DFT results

1. Hf3TiAs4 in P3m1, (11-20) surface, 7.4 Å film: PBEsol avg. NN distance rNN 2.550 angstrom, geometric slab thickness excluding atomic radii 6.262 angstrom, minimum distance between any two atoms 2.424 angstrom
2. LiZrPtGa in F-43m, (110) surface, 6.7 Å film: r²SCAN avg. NN distance rNN 2.617 angstrom, geometric slab thickness excluding atomic radii 7.101 angstrom, minimum distance between any two atoms 2.535 angstrom